* As15Te2S16Br15 [P1, No. 1]: HSE06+D3 bandgap calculated with spin–orbit coupling (SOC) 2.10 eV, calculated density 4.29 g/cm3, energy relative to competing phases 18 meV atom⁻¹
* La4W6O23F [P-1, No. 2]: hybrid DFT (HSE06) bandgap calculated with spin–orbit coupling (SOC) 2.11 eV, calculated density 6.58 g/cm3, energy relative to competing phases 45 meV atom⁻¹